Crystal & Space group & System & Method & Electronic density of states near the Fermi level (within about 0.4 eV) [states/eV per atom] \\
\hline
Cu3AsSe4 & P-43m, no. 215 & - & DFT (LDA) & 0.485 \\
ZnAg7Au3 & P3, no. 143 & neutral silver vacancy defect (next to 7 Ag, 2 Au and 2 Zn), 33 atoms/cell & hybrid DFT (HSE06) & 0.222 \\
Ni3CoSi8 & Cmmm, no. 65 & neutral nickel vacancy defect (site 2 of 2), 24 atoms/cell & DFT (r2SCAN) & 0.215 \\
ZrHfCa2Sb4 & P2/m, no. 10 & bismuth substituting for antimony (next to 3 Ca, 1 Hf and 2 Zr), 1 in every 16 substituted & DFT (r2SCAN) & 0.211 \\